- the reaction SiH2I2* → SiHI2* + H* on Si-terminated C54-TiSi2(111) precovered with 4.4 CH3CH(CH3)O per nm², 1.36 nm² cell: optB88-vdW//rev-vdW-DF2 (remark: the same calculation in rev-vdW-DF2 missed its lab check on clean surfaces' barriers; the layer has a lower arrangement that the search missed; the surface itself rearranges; counts from the reactant's rearranged layer; the top may be too high, as its layer is in a higher form than the reactant's; the search may have missed a lower arrangement of the layer) energy of the transition state relative to the gas-phase reactant 1.62 eV
- cubic calcium fluoride, Na_Ca–F_i center, charge 0, Cs symmetry, atom: the defect's F, with 2 F, 1 Na and 1 Ca as neighbours: r2SCAN meta-GGA (remark: the structure may be metastable in r2SCAN; the structure changed as it relaxed) on-site force constant (stiffest axis, with all other atoms held) 14.5 eV/Å², on-site force constant (middle axis, with all other atoms held) 11.4 eV/Å², on-site force constant (softest axis, with all other atoms held) 3.48 eV/Å²
- a-GaZnO (Ga:Zn = 1:2), Ga atom (bonded to 4 O; 3.35 Å from the defect) at an O vacancy (charge +2; the missing O was bonded to 2 Ga and 1 Zn; nearest metals Zn at 2.8 Å, Ga at 2.9 Å, Ga at 3.0 Å, Zn at 3.0 Å and Ga at 3.3 Å): r2SCAN meta-GGA (remark: not checked against measurements; a learned potential made the glass; includes a lasting rearrangement of the glass; without the cell's charged background, about 0.2 eV higher per unit of positive charge; with the core hole its sign may differ) initial-state Ga 1s binding-energy shift (relative to its element's mean in the defect-free film) 0.30 eV, initial-state Ga 1s binding-energy shift (relative to the same atom without the defect) 0.10 eV
- CF3 adsorbed on bare monoclinic ZrO2(-111), coverage 0.75 per nm², intact: RPBE-D3//r2SCAN+rVV10 (remark: not checked against measurements; at best metastable, as a reacted form is lower in r2SCAN+rVV10) adsorption energy (negative if bound) -1.08 eV
- single Au atom adsorbed on the bare (-111) surface of monoclinic HfO2: r2SCAN+rVV10 distance to the nearest O atom (at its lowest site) 2.19 Å, height above the clean surface's outermost atom (at its lowest site) 1.06 Å, Bader charge (at its lowest site) -0.12 e, magnitude of its Hirshfeld spin moment (at its lowest site) 0.66 μB
- deposition of solid MoSi2 by Mo(C6H6)2(g) + Si2Cl6(g) + 3 H2(g) → MoSi2(s) + 2 C6H6(g) + 6 HCl(g): rev-vdW-DF2 (remark: this method missed its lab check, putting depositions too far uphill) electronic reaction energy 1.46 eV, reaction free energy with each gas at 1 bar (200 °C) -0.71 eV, reaction free energy with each gas at 1 bar (300 °C) -1.16 eV, reaction free energy with each gas at 1 bar (400 °C) -1.60 eV
- fourth transition state in the aqueous cleavage of the Si-O bond of SiF3-OHf(OH)3 (a cluster model of a silicate of Hf) by HF, 3 further explicit waters, etchant at 1 mol/L, associative path; at this point: H transfer: ωB97M-V/SMD//B3LYP-D4 Si-O Wiberg bond order (bond to the leaving group) 0.46, intrinsic atomic orbital charge on the central Si 1.98 e, intrinsic atomic orbital charge on the leaving O -0.82 e
- otherwise bare GaN(10-10) with its in-plane lattice constants changed by +1.5%, reaction NH3(g) + CH3* → NH2* + CH4(g) (exchange with a surface group; the molecule's H atom bonds to the surface group's C atom, and the rest of the molecule stays on the surface) at a surface Ga atom, with an H-terminated N neighbour, 1.35 nm² supercell: HSE06-D3(BJ)//r2SCAN+rVV10 (remark: not checked against measurements) activation barrier (from the adsorbed state) 1.66 eV, transition-state energy (relative to the separated reactants) 0.04 eV, reverse barrier (from the adsorbed products) 0.25 eV